DFT results

(110) facet of MgF₂, ligand transfer F* + AlCl(CH3)2 → CH3* + AlFCl(CH3), which hands CH3 to a top Mg atom (originally bonded to 5 F; already with 1 CH3 in place of as many F), cell area 1.58 nm² by r2SCAN+rVV10 (remark: the ligand ends on another atom) => C···Mg distance in the product between the atoms meant to bond 3.57 Å